Simulation summary

Compound & Space group & experimental value & Functional & Result \\
\hline
orthorhombic GeS & Pnma, #62 & density = 4.24 g/cm³ (single crystal, 298 K), cohesive energy = 715 kJ/mol (heats of formation) & r2SCAN & density 3.93 g/cm^3; formation energy with respect to competing phases 44 meV per atom; cohesion energy 3.67 eV per atom \\
OsSbAs & Pmn2₁, #31 & - & HSE06 & theoretical E_g (direct) 1.53 eV \\